Computed values

At the r2SCAN level, Zn at the Al position (Zn_Al) (4-fold site) in Al4TiO8 in C2/m (site fraction 1/12) shows a cell spin magnetic moment of 1 Bohr magnetons and a maximum local spin moment of 0.215 Bohr magnetons.
According to r2SCAN, a neutral Hf-on-Ta antisite (Hf_Ta) in HfTaB4 in P6/mmm (relative to the pure elements, supercell of 54 atoms) has an E_form of -1.2 eV.
At the HISS level, a (0001) film of Fe7Ni2 (about 7 Å thick ({111} on the underlying cubic axes), with Ru for the outermost Fe) shows a calculated energy band gap of 0.0 eV.
According to r2SCAN, the ScSb(11-20) surface in P6_3/mmc (6.1-Å-thick slab) has a CBM depth below vacuum of 4.3 eV.